## orthorhombic Ni2In3Sn (space group Fmm2)
DFT-PBEsol results
remark: doubtful
enthalpy of mixing ΔH_mix from the I4/mcm end members NiIn2 and NiSn2: -7.465 meV atom⁻¹